First-principles data

DFT-LDA gives CdZnS2 (space group P3m1) a volume of 21.3 Å³ per atom.
PBE+D3(BJ) predicts that a sheet of Sn3GeSSe7 (+2% biaxial strain in its plane) (remark: doubtful) has an electron affinity of 5.65 eV.
DFT (PBEsol) gives Sr2HfTiO6 (space group P4/mmm) (at 3 GPa) a lattice constant a of 5.613 Å, a lattice constant c of 4.001 Å, a density of 6.553 g/cm³, a mean distance to the nearest neighbour of 2.125 Å, a shortest distance from O to its first shell of neighbours of 1.928 Å and a longest distance from O to its first shell of neighbours of 2.041 Å.
B3LYP gives hexagonal WSi2 (space group P6222) (+2.25% biaxial strain in the (10-10) plane) a calculated smallest direct gap of 1.444 eV.